Simulation summary

La2CdB10O19 [C2, #5] | r²SCAN | field gradient Vzz (La) -12.1 ×10²¹ V/m² | field gradient's asymmetry (La) 0.33 | quadrupole coupling size (La) 60.2 MHz | highest NQR line (La) 12.7 MHz | field gradient Vzz (Cd) -7.25 ×10²¹ V/m² | field gradient's asymmetry (Cd) 0.39
Ti10VSb5 [I422, #97] | r²SCAN | energy of formation -0.51 eV per atom
Eu3Pd2 [R-3, #148] | r²SCAN | net moment 4.33 μB per atom
CaLaTe2 [P63/mmc, #194] | r2SCAN+rVV10 | band centre from the Fermi level (filled shells, Te 5p) -3.63 eV
Ca2Rh4Sn3Ge [P-4m2, #115] | HSE | calculated band gap 0.00 eV
Sb3As [R-3m, #166] | r2SCAN+rVV10 | states at the Fermi level per eV per atom of its element (Sb 5s) 0.045 | states at the Fermi level per eV per atom of its element (Sb 5p) 0.30 | states at the Fermi level per eV per atom of its element (As 4s) 0.039 | states at the Fermi level per eV per atom of its element (As 4p) 0.29
Ce3N2Te2 [C2/m] | HSE | sizes of the largest moments within atomic spheres (Ce) 0.93 μB
Y2NiSb2 [P63/mmc, #194] | r²SCAN | absorption of a small sphere in water (400 to 700 nm) 14 μm²/μm³ | absorption of a small sphere in water (700 to 1350 nm) 5.6 μm²/μm³
Mn3Cr2Sn(PO4)6 [P1, #1] | r2SCAN+U | bulk modulus 141 GPa
Pr2W2O9 [P21/c, #14] | r2SCAN shifted to the HSE06 gap | refractive index at 589 nm (at 45° from c) 2.15 | refractive index at 589 nm (along b) 2.20 | refractive index at 589 nm (at 28° from a) 2.28
Cu4Ag2Au5 [C2/m, #12] | r²SCAN | calculated band gap with spin-orbit coupling 0.00 eV
MgTi6S12 [C2/m, #12] | r²SCAN (remark: metallic, and in good metals electrons carry most of the heat) | bulk over shear modulus 1.48 | longitudinal sound speed 5.37 km/s | transverse sound speed 3.20 km/s | mean sound speed 3.54 km/s | Debye temperature 391 K | minimum lattice thermal conductivity 0.90 W/(m K)
B19 WIr [Pmma, #51] | r²SCAN | permittivity at 633 nm (ε1) 10 | permittivity at 633 nm (ε2) 19
Ni5Pt6As [Immm] | r²SCAN | states at Fermi level with spin-orbit coupling 0.87 per eV per atom
PaCl5 [C2/c, #15] | r2SCAN+rVV10 | shear modulus 8.1 GPa | Young's modulus 20.0 GPa | Poisson ratio 0.24 | density 3.78 g/cm³ | hydrostatic bulk modulus 10.5 GPa | universal anisotropy index 3.0 [measured: density 3.74 g/cm³ (monoclinic)]
Ca2InSbO6 [C2/m, #12] | r²SCAN | field gradient Vzz (Ca) -2.89 ×10²¹ V/m² | field gradient's asymmetry (Ca) 0.52 | quadrupole coupling size (Ca) 2.85 MHz | highest NQR line (Ca) 0.594 MHz | field gradient Vzz (In) -2.71 ×10²¹ V/m² | field gradient's asymmetry (In) 0.98